Computed values

Task: estimate the r²SCAN+SOC result for the Zr$_{5}$NbC$_{6}$(010) surface [No. 12] (14.7 Å thick).
Answer: electronic density of states near the Fermi level (within about 0.2 eV) 0.254 states/eV per atom

Q: What does DFT (LDA) give for the (10-10) surface of La2Zn6Ge3 [P-62m] (19.7 Å film)?
A: The electronic density of states near the Fermi level (within about 0.2 eV) is 0.271 states/eV per atom.

Task: estimate the DFT-r2SCAN result for the (11-20) surface of Nb2VWC3 [R3m] (6.1 Å film).
Answer: electronic density of states near the Fermi level (within about 0.2 eV) 0.510 states/eV per atom

Task: estimate the DFT-HSE06 result for the (100) surface of LaRu2GeN [Cmcm] (3.9 Å film).
Answer: electronic density of states near the Fermi level (within about 0.2 eV) 0.402 states/eV per atom

Q: What does DFT (LDA) give for the Mo$_{3}$Ru$_{2}$Ni(11$\bar{2}$0) surface [No. 187] (5.4 Å thick)?
A: The electronic density of states near the Fermi level (within about 0.2 eV) is 1.174 states/eV per atom.

Q: What does r²SCAN+SOC give for BaPd$_{2}$Ga [No. 166]?
A: The electronic density of states near the Fermi level (within about 0.2 eV) is 0.454 states/eV per atom and the average band velocity magnitude at E$_{F}$ is 5.296 10⁵ m/s.

Task: estimate the rev-vdW-DF2 result for the (001) surface of Rh2B [Pnnm] (4.7 Å film).
Answer: electronic density of states near the Fermi level (within about 0.2 eV) 1.524 states/eV per atom

Q: What does DFT (LDA) give for a thin film exposing the (001) face of ScTiSi (slab thickness of about 7 Å, surface indexed in the ordered cell)?
A: The electronic density of states near the Fermi level (within about 0.2 eV) is 0.806 states/eV per atom.